First-principles data

Crystal; System; Functional; Fractional contribution to the kinetic energy of the mode from one nitrogen atom located 2.07 Å from the defect magnesium; Inclination to the c axis of the motion of the magnesium atom in the defect [°]
gallium(III) nitride; nearest-neighbor Mg_Ga–Ge_Ga pair, charge 0, C1 symmetry, local vibrational mode: the 4th highest of 4, in a phonon gap; r2SCAN; 0.02; 38